First-principles data

compound	case	theory	remark	result
surface obtained by adsorbing 0.9 HCl per nm² on bare a-InGaZnO₄	simulation cell with a 1.16 nm² cross-section parallel to the surface	RPBE//r2SCAN+rVV10	one patch of a glass that a learned potential made	vacuum-level shift ΔE_vac from the unmodified surface, with the slab-interior potential as reference -0.08 eV
Mo (110), bare	Mo(CO)6 adsorbed on a full inhibitor layer of C6H6 (bound by C6H6 → C6H5* + ½ H2; 2.6 per nm²), cell footprint 1.54 nm²	r2SCAN+rVV10	it binds more strongly between the inhibitors	smallest separation between an O atom of the molecule and an H atom of an inhibitor 2.57 angstrom; z(Mo, precursor) − z(top heavy atom, undisturbed layer) 3.8 angstrom; net QTAIM (Bader) charge of the adsorbed species -0.04 e